Computed values

* gaseous HSO2, name: hydridodioxosulfur: ωB97M-V//ωB97X-D3(BJ) (remark: not checked against measurements) vertical ionization energy 10.64 eV, adiabatic ionization energy (the cation is rearranged) 7.78 eV, vertical electron affinity 2.01 eV, anion vertical detachment energy 2.87 eV
* monoclinic HfZrO$_4$ (HZO) (Pc), tungsten atom occupying a hafnium lattice site, N↑ − N↓ equivalent to 2 μB at q = 0 and 3 μB at q = -1: HISS (remark: such values missed their lab check) relaxation energy (charge 0, from the geometry of charge -1) 1.47 eV, Huang Rhys factor (charge 0, from the geometry of charge -1) 44, effective phonon energy (charge 0, along the 0/-1 configuration coordinate) 29 meV, effective phonon energy (charge -1, along the 0/-1 configuration coordinate) 24 meV
* atomic H adsorbed on Ru(0001) precovered with 2.0 tmm per nm², 1.02 nm² cell, tmm: trimethylenemethane: rev-vdW-DF2 (remark: this method missed its lab check on clean surfaces) formation energy (against H2(g)) -0.62 eV, change in adsorption energy from the clean surface (positive if weaker) 0.00 eV
* Au_6 on clean TiN(100), lowest-energy 2D structure, lying flat: r2SCAN+rVV10 shortest Au-Au distance within the cluster 2.62 Å, shortest distance to a surface Ti atom 2.64 Å, net Bader charge on the cluster -1.75 e, net Hirshfeld spin moment on the cluster 0.0 μB, adhesion energy against the free cluster frozen in this shape (positive if bound) 7.44 eV
* lutetium-doped wurtzite GaN (41.7% of cation sites), zero pressure, one Ga$_{28}$Lu$_{20}$N$_{48}$ SQS: DFT-LDA (remark: not checked against measurements) lattice constant a 3.372 Å, lattice constant c 5.234 Å
* zinc-blende silicon carbide, aluminum atom occupying a silicon lattice site, charge state -1, free-carrier scattering neglected, defect concentration 1 × 10²⁰ cm⁻³: PBEsol (partly with r2SCAN force constants) + T-matrix and Boltzmann transport (remark: the same calculation in r2SCAN missed its lab check on dopants that give free carriers; the defect's scattering is probably a little low) mean phonon-defect scattering rate (2 THz) 0.014 ns⁻¹, mean phonon-defect scattering rate (3 THz) 0.067 ns⁻¹, mean phonon-defect scattering rate (4 THz) 0.24 ns⁻¹, mean phonon-defect scattering rate (6 THz) 2.5 ns⁻¹, mean phonon-defect scattering rate (8 THz) 18 ns⁻¹, mean phonon-defect scattering rate (12 THz) 16 ns⁻¹
* O vacancy near the interface of monoclinic HfO$_2$ with its (001) face on amorphous SiO$_2$, 2.2 Å into the amorphous SiO2 from interface 1, total charge 0, reaction: Si-Si + H2O → Si-OH + H-Si: RPBE (remark: one path at one site in one model; an end point may not be fully relaxed; may include a change elsewhere in the stack; not checked against measurements) energy of the initial state relative to the neutral site alone and H2O in the gas 0.17 eV, energy of the final state relative to the neutral site alone and H2O in the gas -0.62 eV
* COH(a) → OH(a) + C(a) on the iridium (211) surface: optB88-vdW//rev-vdW-DF2 (remark: the same calculation in rev-vdW-DF2 missed its lab check) activation barrier from the adsorbed reactant 1.37 eV
* an O vacancy holding one H in amorphous Ga-Zn oxide (Ga:Zn = 1:1), charge -1, with H bonded to Zn at 1.57 Å, Zn at 1.73 Å, and 2.55 Å from the nearest O: r²SCAN (remark: a learned potential made the glass; this method's wavenumbers just missed their lab check) highest harmonic wavenumber of H 1801 cm-1, Bader charge of H -0.39 e
* zinc blende GaN with Sc on 12.5% of the cation sites, stress-free, one quasi-random Ga42Sc6N48 cell: r2SCAN+rVV10 effective coordination number of Ga 4.0, mean bond length of Ga 1.951 Å, effective coordination number of Sc 4.0, mean bond length of Sc 2.063 Å, effective coordination number of N 4.0, mean bond length of N 1.961 Å
* isolated GaN(11$\bar{2}$0) slab of 10 cation planes built from the P6_3mc wurtzite phase, double-sided H$_2$O adsorption, 1 per side per 29 Å² cell: one-shot HSE06 on r2SCAN+rVV10 orbitals and geometries (remark: not checked against measurements; sensitive to the arrangement of H) change in ionisation energy from the bare film (from the bulk band edge, mean of both faces) 0.86 eV
* hydroxyl-terminated α-Al$_2$O$_3$(0001) at a bridging OH coverage of 15.3 nm⁻², Mo atom (in Cl3MoO; bonded to O and 3 Cl, and to 3 O of the surface) of the adsorbed product of the step O-H* + MoOCl4 → O-MoOCl3* + HCl, 0.73 nm⁻² coverage: r2SCAN on r2SCAN+rVV10 geometries (remark: the product may have lower forms; less sure, as electrons probably drifted into a level that the hole pulls down) Bader charge of Mo (with the core hole, counting its charge) 2.17 e, adsorbate's gain of Bader electrons with the core hole (which overstates the charge transfer) 0.53
* the gas-phase dissociation IrCl3(OH) → IrCl2(OH) + Cl: PBE0-D3(BJ)//ωB97X-D3(BJ) (remark: not checked against measurements; a ground state's spin is unsure) bond dissociation energy at 0 K 2.52 eV
* P2* → 2 P* on the Al-terminated (100) surface of RuAl: RPBE//rev-vdW-DF2 (remark: not checked against measurements) reaction energy (each species adsorbed separately) -1.24 eV
* gas-phase electron-impact dissociative ionization BaCl$_2$ + e⁻ → Cl⁺ + BaCl + 2e⁻: ωB97M-V//ωB97X-D3(BJ) (remark: not checked against measurements) thermochemical threshold energy at 0 K 18.07 eV
* S-substitutional I in freestanding ML 2H-MoS$_2$: r2SCAN+rVV10+SOC (remark: such values missed their lab check) transition level above valence band (+1/0) 1.03 eV, transition level below conduction band (+1/0) 0.70 eV, transition level relative to the vacuum level (+1/0) -5.09 eV, transition level above valence band (0/-1) 1.89 eV, transition level below conduction band (0/-1) -0.16 eV, transition level relative to the vacuum level (0/-1) -4.23 eV
* AlMe2Cl adsorbed on hydroxylated monoclinic HfO2(-111), with 2.3 terminal OH, 2.3 bridging OH and 2.3 H2O per nm², non-dissociative adsorption, θ = 0.76 nm⁻²: RPBE-D3//r2SCAN+rVV10 (remark: not checked against measurements; a bond of the surface opens) adsorption energy (against half a free [AlMe2Cl]2 molecule) -1.21 eV
* aqueous-phase reaction of HF$_2$⁻ with SiH$_2$(OH)-SiH$_2$OH (Si cluster model) that breaks the Si-Si bond, associative pathway, 3 additional explicit waters, etchant concentration 1 mol/L: ωB97M-V/SMD//B3LYP-D4 (remark: this method missed its lab check) gas-phase electronic part of the Gibbs energy barrier at 25 °C -88.7 kJ/mol, continuum solvation part of the Gibbs energy barrier at 25 °C 92.2 kJ/mol, zero-point part of the Gibbs energy barrier at 25 °C 9.4 kJ/mol, thermal enthalpy part of the Gibbs energy barrier at 25 °C -3.2 kJ/mol, entropic (-TΔS) part of the Gibbs energy barrier at 25 °C 57.9 kJ/mol
* post-reaction complex of the ligand exchange In(CH$_3$)$_3$ + BH$_3$ → InH(CH$_3$)$_2$ + BH$_2$CH$_3$ in the gas phase, multiplicity: singlet: PBE0-D3(BJ)//ωB97X-D3(BJ) (remark: not checked against measurements) enthalpy at 298 K relative to the separated reactants -163.3 kJ/mol
* gas-phase reaction AlMe2Cl → AlMe2 + Cl: r2SCAN-D4//PBE0-D3(BJ) (remark: not checked against measurements) bond dissociation enthalpy at 298 K 505.4 kJ/mol
* clean (110) facet of W, (cyclopentadienyl)tris(dimethylamido)hafnium adsorbed on a full inhibitor layer of C6H6 (bound by C6H6 → C6H5* + ½ H2; 2.7 per nm²), 1.48 nm² slab cell, gas phase at 10 Pa: transition-state theory on rev-vdW-DF2//r2SCAN+rVV10 (remark: not checked against measurements; with estimated vibrations) log10 of the equilibrium fractional coverage by the intact molecule, ignoring reactions (250 °C) -8.5
* shorted MIM capacitor with a wurtzite Al$_{0.67}$Sc$_{0.33}$N(0001) dielectric and Mo(110) electrodes, 8 cation planes thick, ordered alloy with zigzag chains of the rarer cation, bcc Mo strained to fit the film, abrupt single-domain model, with 2/3 N added for each outermost cation at its top interface, polarized toward the top interface: RPBE on r2SCAN+rVV10 geometries (remark: the same calculation in HSE06 missed its lab check) electron barrier (interface that the polarization points away from) 0.92 eV, electron barrier (interface that the polarization points toward) 1.46 eV, hole barrier (interface that the polarization points away from) 2.10 eV, hole barrier (interface that the polarization points toward) 1.56 eV
* m-ZrO$_2$ (100) slab in vacuum (P21/c, 6 cation layers), O → NH substitution, 2 per 28 Å² on each side: one-shot HSE06 on r2SCAN+rVV10 orbitals and geometries (remark: this method missed its lab check; sensitive to the arrangement of H; the k-mesh can miss a band edge) ionisation energy (from the bulk band edge, mean of both faces) 6.89 eV
* gas-phase reaction TaEt5 → TaHEt4 + C2H4: transition-state theory on ωB97M(2)//ωB97M-V (remark: not checked against measurements; the saddle lies below the separated products) log10 of the high-pressure rate constant in s⁻¹ (200 °C) 1.8, log10 of the high-pressure rate constant in s⁻¹ (300 °C) 3.7, log10 of the high-pressure rate constant in s⁻¹ (400 °C) 5.1